- triclinic Rb2CdPu3O12 in P-1: r2SCAN+U field gradient Vzz (Rb) -0.36 ×10²¹ V/m², field gradient's asymmetry (Rb) 0.57, quadrupole coupling size (Rb) 1.15 MHz, highest NQR line (Rb) 0.607 MHz, field gradient Vzz (Cd) 4.96 ×10²¹ V/m², field gradient's asymmetry (Cd) 0.89